Simulation summary

SSeZr, nanosheet, same cell size and shape as SnSSe / MACE-MPA-0 (machine-learned potential) (remark: without LO-TO splitting) / top optical phonon: 289 cm⁻¹
orthorhombic O₆Pb₂SbV (Amm2) / WC / density of states within about 0.2 eV of the Fermi level: 0.294 states/eV per atom / spin polarisation near the Fermi level: 83.37 % / largest spin moment on one atom: 1.316 μB
FeZnTe2 (R3m) / MACE-MPA-0 (machine-learned potential) (remark: not the ground state) / volume: 28.7 Å³ per atom
GaB5N5P (P3m1) / GFN1-xTB (tight binding) / density of states within about 0.4 eV of the Fermi level: 0.190 states/eV per atom
rhombohedral GaMo₃SnZr₃ (R3), external pressure of 12 GPa / GGA-PBEsol / change in volume: -6.400 %
AlHf2NbO8 (I-4) / AM05 / calculated smallest direct gap: 3.300 eV
monoclinic CGe₈Pb₃ (Pm) / PET-OMat-S (machine-learned potential) / bulk modulus: 46 GPa
monoclinic GeNa₂PbS₄ (C2/m) / PET-OMat-S (machine-learned potential) / bulk modulus: 24 GPa
orthorhombic GeO₄Si (Fmmm), external pressure of 8 GPa / DFT-LDA / mean electron mass: 0.58 electron masses
orthorhombic Al₅B₂P₇ (Imm2), (001)-plane biaxial strain: +1.5% / GFN1-xTB (tight binding) / volume: 18.9 Å³ per atom
Ge2SiN4 (Pm), +2% uniaxial strain along [010], other dimensions held / HSE / calculated smallest direct gap: 4.583 eV
PdPtS₂Se₂, nanosheet, uniaxial ε = +0.5% along the shortest lattice translation / HSE06@PBE (remark: doubtful) / ionization potential: 6.39 eV
hexagonal CdLiSn (P6₃/mmc), same cell size and shape as LiAuSn / GGA-PBE / density of states within about 0.2 eV of the Fermi level: 0.398 states/eV per atom
hexagonal N₃NbTa₂ (P-6), (10-10)-plane biaxial strain: -2.25% / GGA-PBE (remark: doubtful) / density of states within about 0.2 eV of the Fermi level: 0.109 states/eV per atom
NiAs-type nickel monotelluride / GGA-PBE / density: 8.323 g/cm³ / mean distance to the nearest neighbour: 2.660 Å / lattice constant a: 4.028 Å / lattice constant c: 5.290 Å / mean distance from the Ni site to its 8 nearest neighbours: 2.668 Å [lab value: density 8.08 g/cm³ (NiAs type, powder, pycnometry), a = 3.98, c = 5.38 Å (NiAs type, X-ray diffraction)]
hexagonal Al₃Cu₃Ru₂ (P-6m2) / DFT-LDA / density of states within about 0.2 eV of the Fermi level: 0.453 states/eV per atom